DFT results

- thermal ALD of RuAl on Al-terminated RuAl(100) from [RuCl2(CO)3]2, then AlH3(N(CH3)3), doses: 10 Pa for 2 s then 100 Pa for 10 s, with 5 s purges: a mean-field microkinetic model on RPBE//rev-vdW-DF2 (worse than guessing on published processes) (remark: this model missed its lab check; growth from the precursor alone may be false; the model has no sink for the precursor's carbon, so any that stays limits growth; some by-products' volatility is assumed; the cycles deposit an excess of the co-reactant's metal; the co-reactant alone keeps depositing its own metal) net Al growth per cycle (400 °C) 51000 atoms/nm², net Ru growth per cycle (400 °C) 0.00 atoms/nm²